ZnO, diffusion of the Na_Zn-V_Zn complex, path: the lowest for long-range travel within one plane, charge -3
functional: DFT-HSE06
remark: the pair may not be bound; a rival form or path lies close; not checked against measurements
lowest eigenvalue of the saddle-point elastic dipole tensor relative to the orientation-averaged ground state (positive for lattice expansion): -10.0 eV
middle principal value of the elastic dipole difference between the transition state and the orientational average of the ground state, positive for expansion: -3.0 eV
maximum eigenvalue of the elastic dipole difference P_saddle − ⟨P_gs⟩, with ⟨ ⟩ the average over orientations (positive = expansive): 0.1 eV

Ge, C_i migration, path: the lowest for long-range travel, charge 0
functional: DFT-PBEsol
remark: the same calculation in r2SCAN missed its lab check
lowest eigenvalue of the saddle-point elastic dipole tensor relative to the orientation-averaged ground state (positive for lattice expansion): -3.0 eV
middle principal value of the elastic dipole difference between the transition state and the orientational average of the ground state, positive for expansion: -1.9 eV
maximum eigenvalue of the elastic dipole difference P_saddle − ⟨P_gs⟩, with ⟨ ⟩ the average over orientations (positive = expansive): 8.8 eV

ordered Hf0.5Zr0.5O2 (Pc), Pt_i migration, an ordered alloy, path: the lowest for long-range travel along one line, charge 0
functional: DFT-HSE06
remark: a rival form or path lies close; not checked against measurements
lowest eigenvalue of the saddle-point elastic dipole tensor relative to the orientation-averaged ground state (positive for lattice expansion): -13.6 eV
middle principal value of the elastic dipole difference between the transition state and the orientational average of the ground state, positive for expansion: -0.8 eV
maximum eigenvalue of the elastic dipole difference P_saddle − ⟨P_gs⟩, with ⟨ ⟩ the average over orientations (positive = expansive): 14.3 eV

Mo (Im-3m), Si migration by the vacancy mechanism, path: the lowest for long-range travel, on Mo's site, paired with a vacancy of Mo
functional: DFT-PBEsol
remark: a rival form or path lies close; this method missed its lab check
lowest eigenvalue of the saddle-point elastic dipole tensor relative to the orientation-averaged ground state (positive for lattice expansion): -5.1 eV
middle principal value of the elastic dipole difference between the transition state and the orientational average of the ground state, positive for expansion: 0.4 eV
maximum eigenvalue of the elastic dipole difference P_saddle − ⟨P_gs⟩, with ⟨ ⟩ the average over orientations (positive = expansive): 2.7 eV